First-principles data

| crystal | system | theory | remark | result |
|---|---|---|---|---|
| amorphous InGaZnO$_{4}$ with a surface OH density of 6.9 nm⁻² | In atom (bonded to 3 C, and to O of the surface) of intact adsorbed (3-dimethylaminopropyl)dimethylindium, adsorbed at a surface density of 0.86 × 10¹⁴ per cm² | PBEsol ΔSCF on r2SCAN+rVV10 geometries | not checked against measurements; one small patch, and a learned potential made the glass; the surface is metastable, as it has a lower form; partly dissociated, with a bond stretched by over 18%; a bond of the surface opens | core-level In 3d5/2 binding-energy shift (relative to In bonded to 3 C and N in gaseous InMe2(dmp)) -0.66 eV |
| gaseous Ni(MeCp)2 | name: bis(methylcyclopentadienyl)nickel | binary-encounter-Bethe (BEB) theory on G0W0 levels//ωB97X-D3(BJ) | not checked against measurements | total electron impact ionisation cross-section at 50 eV 31.9 Å²; total electron impact ionisation cross-section at 70 eV 33.8 Å²; total electron impact ionisation cross-section at 100 eV 33.2 Å²; total electron impact ionisation cross-section at 200 eV 27.0 Å²; total electron impact ionisation cross-section at 500 eV 16.3 Å²; total electron impact ionisation cross-section at 1000 eV 10.1 Å² |